| Crystal | Space group | Method | Remark | Formation energy from the elements [eV/atom] |
|---|---|---|---|---|
| AcMgSiBr | No. 166 | LDA | doubtful: it includes the strain energy of another functional's geometry | -1.07 |